bare cubic TaN(100), distorted, As atom (in AsH2; bonded to 2 H, and to 2 Ta of the surface) of reacted AsH3 (split into AsH2 (on Ta) and H (on Ta)), coverage 0.65 per nm² | r2SCAN ΔSCF on r2SCAN+rVV10 geometries (remark: not checked against measurements; the thin slab distorts; the surface is metastable, as it has a lower form; the slab is probably too thin, so it may be 0.4 eV off; other products may be lower) | ΔBE(As 3d5/2) vs. As bonded to 3 H in gas-phase AsH3, after adding the work function Φ of the adsorbate-free surface -3.82 eV | arsenic 3d5/2 chemical shift (initial-state part, relative to arsenic bonded to 3 H in AsH3 vapour, after adding the work function of the surface without adsorbates) -0.53 eV | screening contribution ΔE_scr to the As 3d5/2 XPS shift from As with 3 H nearest neighbours in AsH3 vapour, after adding the surface's pre-adsorption work function -3.29 eV
bare Rh(111), As atom (bonded to 3 H, and to Rh of the surface) of intact adsorbed AsH3, coverage 1.01 per nm² | RPBE ΔSCF on r2SCAN+rVV10 geometries (remark: not checked against measurements; at best metastable, as a reacted form is lower) | ΔBE(As 3d5/2) vs. As bonded to 3 H in gas-phase AsH3, after adding the work function Φ of the adsorbate-free surface -1.47 eV
GaAs(110), with one OH on each top Ga and one H on each top As, surface As atom (bonded to H and 3 Ga; 1.6 Å below the surface's top heavy atom; one of 6 alike) | HSE06 ΔSCF on r2SCAN+rVV10 geometries (remark: its lab check passed, but had no case like this; the surface is metastable, as it has a lower form) | XPS chemical shift of As 3d5/2 from the substrate component 0.52 eV
bare Ge(100) in the p(2×2) buckled-dimer reconstruction, As atom (in AsH2; bonded to 2 H, and to Ge of the surface) of reacted AsH3 (split into AsH2 (on Ge) and H (on Ge)), adsorbed at an areal density of 0.78/nm² | HSE06 ΔSCF on r2SCAN+rVV10 geometries (remark: not checked against measurements; other products may be lower) | As 3d5/2 binding energy shift relative to As bonded to 3 H in gas-phase AsH3 -2.88 eV
a-HfO2 (6.7 OH/nm²), As atom (bonded to 3 H, and to Hf of the surface) of intact adsorbed AsH3, adsorbed at an areal density of 0.84/nm² | r2SCAN ΔSCF on r2SCAN+rVV10 geometries (remark: not checked against measurements; one small patch, and a learned potential made the glass) | As 3d5/2 binding energy shift relative to As bonded to 3 H in gas-phase AsH3 -1.16 eV | initial-state term of ΔEB(As 3d5/2) relative to As attached to 3 H in AsH3 gas 0.42 eV | final-state term of ΔBE(As 3d5/2) vs. gas-phase AsH3 (reference As bonded to 3 H) -1.58 eV
bare Si(100), with buckled dimers (p(2×2)), As atom (in AsH2; bonded to 2 H, and to Si of the surface) of reacted AsH3 (split into AsH2 (on Si) and H (on Si)), coverage 0.85 per nm² | r2SCAN ΔSCF on r2SCAN+rVV10 geometries (remark: not checked against measurements; other products may be lower) | As 3d5/2 binding energy shift relative to As bonded to 3 H in gas-phase AsH3 -2.53 eV | initial-state term of ΔEB(As 3d5/2) relative to As attached to 3 H in AsH3 gas 0.19 eV | final-state term of ΔBE(As 3d5/2) vs. gas-phase AsH3 (reference As bonded to 3 H) -2.72 eV
Ir(111) (clean surface), As atom (bonded to 3 Ir of the surface) of reacted AsH3 (split into As (on Ir) and 3 × H (on Ir)), adsorbed at an areal density of 0.98/nm² | PBEsol ΔSCF on r2SCAN+rVV10 geometries (remark: not checked against measurements; other products may be lower) | ΔBE(As 3d5/2) vs. As bonded to 3 H in gas-phase AsH3, after adding the work function Φ of the adsorbate-free surface -2.46 eV
Cu(111) (clean surface), As atom (bonded to 3 Cu of the surface) of reacted AsCl3 (split into As (on Cu) and 3 × Cl (on Cu)), adsorbed at an areal density of 1.14/nm² | RPBE ΔSCF on r2SCAN+rVV10 geometries (remark: not checked against measurements; other products may be lower) | ΔBE(As 3d5/2) vs. As bonded to 3 Cl in gas-phase AsCl3, after adding the work function Φ of the adsorbate-free surface -6.51 eV
bare (110) face of NiAl, As atom (in AsH; bonded to H, and to 2 Ni and 2 Al of the surface) of reacted AsH3 (split into AsH (on Al and Ni) and 2 × H (on Ni)), adsorbed at an areal density of 1.08/nm² | r2SCAN ΔSCF on r2SCAN+rVV10 geometries (remark: not checked against measurements; other products may be lower) | ΔBE(As 3d5/2) vs. As bonded to 3 H in gas-phase AsH3, after adding the work function Φ of the adsorbate-free surface -3.17 eV | arsenic 3d5/2 chemical shift (initial-state part, relative to arsenic bonded to 3 H in AsH3 vapour, after adding the work function of the surface without adsorbates) 0.87 eV | screening contribution ΔE_scr to the As 3d5/2 XPS shift from As with 3 H nearest neighbours in AsH3 vapour, after adding the surface's pre-adsorption work function -4.04 eV
pristine C54 TiSi2(001), As atom (in AsH2; bonded to 2 H, and to Si and Ti of the surface) of reacted AsH3 (split into AsH2 (on Si and Ti) and H (on Si and Ti)), adsorbed at an areal density of 0.64/nm² | RPBE ΔSCF on r2SCAN+rVV10 geometries (remark: not checked against measurements; the thin slab distorts; the surface is metastable, as it has a lower form; other products may be lower) | ΔBE(As 3d5/2) vs. As bonded to 3 H in gas-phase AsH3, after adding the work function Φ of the adsorbate-free surface -3.44 eV
gaseous (tert-butyl)arsine (AsH2(tBu)), As atom (bonded to 2 H and C), isolated molecule | PBEsol ΔSCF on r2SCAN+rVV10 geometries (remark: its lab check passed, but lacked some of these elements) | As 3d5/2 binding energy shift relative to As bonded to 3 H in gas-phase AsH3 -0.99 eV